Computed values

Q: What does r2SCAN+rVV10 give for Ba2CuAgAs2 in P-6m2?
A: The hole mass (in the ab plane) is 0.15 m_e and the hole mass (along c) is 1.0 m_e.